* LuYCo4 [F-43m], spins ferromagnetic: DFT-PBE net spin moment 0.62 Bohr magnetons per atom
* Sc₂BGe₂ [I4/mmm]: revTPSS volume 18.4 Å^3/atom